Simulation summary

compound & space group & case & theory & remark & aggregate compressional wave velocity V$_{P}$ [km s⁻¹] & speed of sound (shear waves, polycrystal) [km s⁻¹] & Debye temperature from elastic wave velocities [K] & experiment \\
\hline
MgTaCu4 & F-43m & - & PET-OMAD-S (machine-learned potential) & - & 4.769 & 2.505 & 351.6 & - \\
TaVCo$_{6}$ & Pmm2, no. 25 & - & GGA-PBEsol & - & 5.854 & 3.278 & 486.4 & - \\
MnCo$_{2}$In & Fm$\bar{3}$m, no. 225 & - & HSE06 & doubtful & 4.634 & 2.751 & 364.1 & - \\
Co$_{2}$NiGe & P4/mmm, no. 123 & - & GGA-PBEsol & doubtful: it relaxed to a cell whose proportions differ from the given one's by over 8% & 6.053 & 3.182 & 478.1 & - \\
VNi$_{7}$ & Fm$\bar{3}$m, no. 225 & - & MACE-MPA-0 (machine-learned potential) & - & 6.359 & 3.379 & 503.4 & - \\
HfMnIrGe & F-43m & on the lattice of TiMnIrGe & MACE-MPA-0+D3(BJ) (machine-learned potential) & - & 5.280 & 2.651 & 372.3 & - \\
Y3GeC & Pm-3m & - & PET-OMat-S (machine-learned potential) & - & 5.619 & 3.467 & 404.5 & - \\
CdMg$_{3}$Te$_{4}$ & Pmm2, no. 25 & - & GGA-PBEsol & - & 3.536 & 1.683 & 174.6 & - \\
Mn$_2$NbW & P4/mmm, No. 123 & P4/mmm ordering, 67% unlike pairs & GGA-PBEsol & - & 5.788 & 2.790 & 393.0 & - \\
HfNi$_{4}$Li & F$\bar{4}$3m, no. 216 & - & SevenNet-l3i5 (machine-learned potential) & - & 5.215 & 2.441 & 350.2 & - \\
Pt & Fm$\bar{3}$m, no. 225 & - & SevenNet-l3i5 (machine-learned potential) & - & 3.963 & 1.660 & 223.1 & longitudinal speed of sound 3.96 km/s (polycrystal, 293 K), transverse speed of sound 1730 m/s (293 K), Debye temperature 225 K (fcc, 298 K) \\
Mn$_{2}$AlIn & P4/mmm, no. 123 & - & GGA-PBEsol & - & 5.524 & 3.148 & 426.5 & - \\
Al4N3P & Cm & - & GGA-PBEsol & - & 9.233 & 5.089 & 725.6 & - \\
CaSn$_{3}$ & Pm$\bar{3}$m, no. 221 & - & MACE-MPA-0 (machine-learned potential) & - & 3.296 & 1.714 & 189.9 & - \\
PdBr2 & Pa-3 & - & PET-OMat-S (machine-learned potential) & - & 3.272 & 0.997 & 118.4 & - \\
GaAlBAs3 & Cm & - & r²SCAN & - & 6.004 & 3.590 & 439.2 & - \\